Simulation summary

Task: estimate the rev-vdW-DF2 result for Al2O6SnZn (space group P-3m1, No. 164).
Answer: minimum optical phonon frequency ω_min at the Γ point (imaginary modes negative) 53.76 cm⁻¹

Q: What does r2SCAN+D4 give for Ca3GaAsO3 (space group P63/mmc)?
A: The minimum optical phonon frequency ω_min at the Γ point (imaginary modes negative) is -216.0 cm⁻¹.

Task: estimate the DD-PBE0 result for Cd3PbSSe3 (space group Pmm2, No. 25).
Answer: calculated bandgap energy 1.68 eV

Task: estimate the AM05 result for Al4AsP3 (space group Pmm2, No. 25) (remark: doubtful: it includes the strain energy of another functional's geometry).
Answer: ΔHf -0.49 eV/atom